According to revPBE, Ni6FePt [Fm-3m] (1 + 1 superlattice) has a magnetization M of 0.89 Bohr magnetons per atom.
At the r²SCAN level, a 2D slab of manganese disulphide (two layers, parallel, S over S) shows a magnetization M of 1.00 Bohr magnetons per atom.
According to GGA-PBEsol, monoclinic IrCo₂Pt intermetallic [No. 12] has a magnetization M of 0.99 Bohr magnetons per atom.
At the GGA-PBE level, hexagonal Co₃SiGe [No. 187] (1 + 1 superlattice) shows a magnetization M of 0.36 Bohr magnetons per atom.
According to vdW-DF-cx, MoVSe4 [P-6m2] has a magnetization M of 0.13 Bohr magnetons per atom.
According to PBE+D3(BJ), a 2D slab of VTeSe has a magnetization M of 0.33 Bohr magnetons per atom.
According to GGA-PBEsol, tetragonal AlZnFe₂Co₄ intermetallic [No. 123] (2 + 2 superlattice) has a magnetization M of 1.19 Bohr magnetons per atom.
According to GGA-PBE, trigonal MgVAsP [No. 164] (4 + 4 superlattice) has a magnetization M of 0.18 Bohr magnetons per atom.
At the LDA level, rhombohedral TiCrCoNiSb₂ [No. 160] (1 + 1 superlattice) shows a magnetization M of 0.50 Bohr magnetons per atom.
At the GGA-PBE level, monoclinic Fe₂CuPtNi₄ intermetallic [No. 10] (2 + 2 superlattice) shows a magnetization M of 1.05 Bohr magnetons per atom.
According to LDA, hexagonal Mn₃Fe₃Sn₂ intermetallic [No. 187] has a magnetization M of 1.37 Bohr magnetons per atom.
At the GGA-PBEsol level, orthorhombic Co₂GeSi [No. 31] shows a magnetization M of 0.13 Bohr magnetons per atom.